Simulation summary

Formula & Symmetry & System & Method & Calculated E_g [eV] \\
\hline
ZrIr2Si & Cmcm & - & HSE06 & 0.00 \\
SbP5 & P21/m & (001) surface plane, 10.8 Å film & r2SCAN & 0.29 \\
Ta2AuAl & I4/mmm & - & r²SCAN+SOC & 0.00 \\
Fe3Pt2Pd & P2/m & (001) surface, 13.0 Å film & r2SCAN & 0.00 \\